DFT results

At the rVV10 level, rhombohedral ordered Ta0.75Nb0.25S2 (R-3m) shows a bulk modulus B0 of 47 GPa. According to DFT-HSE06, orthorhombic Cd2Te3Zn (Cmc2_1) has an electron effective mass m* of 0.11 m0. At the r2SCAN+rVV10 level, a neutral missing Pt atom (VPt) (6-fold site) in orthorhombic MnO6Pt3 (Cmmm) (supercell of 30 atoms) (remark: not the ground state) shows a M_tot per cell of 11 μ_B. At the HISS level, cubic C7Sn (P-43m) shows a hole conductivity effective mass (directional harmonic mean) of 0.331 m0. According to r2SCAN-L, a neutral missing Hf atom (VHf) in rhombohedral CHf2Zn (R-3m) (28-atom host supercell, chemical potentials taken from the elemental phases) (remark: doubtful: it includes the strain energy of another functional's geometry) has a formation enthalpy of 4.7 eV. According to DFT-r2SCAN, tetragonal C4CaY (P4/nmm) has a volume of 15 Å3/atom. According to DFT-HSE06, tetragonal CaMg2Y3 (P4/mmm) has an electronic DOS in a window of about ±0.2 eV centered on the Fermi energy of 0.820 states/eV per atom. At the DFT-PBEsol level, a neutral Y antisite on the Na site (YNa) (site 1 of 2) in monoclinic Na2ScSe4Y (P2/m) (32-atom host supercell, chemical potentials taken from the elemental phases) shows a formation enthalpy of -0.6 eV. According to DFT (LDA), a (11-20) film of KIrF6 (about 8 Å thick (on the ordered crystal's own axes)) has a magnetization M of 0.2 Bohr magnetons per atom. At the BLYP level, hexagonal MgYZn (P-62m) shows an electronic DOS in a window of about ±0.2 eV centered on the Fermi energy of 0.846 states/eV per atom. At the r2SCAN+SOC level, Zr2AlC (R-3m) shows an electronic DOS in a window of about ±0.2 eV centered on the Fermi energy of 0.302 states/eV per atom and a Fermi velocity averaged over the Fermi surface of 5.269 10⁵ m/s. According to r2SCAN+rVV10, triclinic ordered NiBr0.5Cl1.5 (P1) has a D_calc of 4.010 g cm⁻³, an average distance from each atom to its closest neighbor of 2.209 Å, an average bond length from Cl to its 2 closest atoms of 2.193 Å and an average bond length from Br to its 2 closest atoms of 2.323 Å.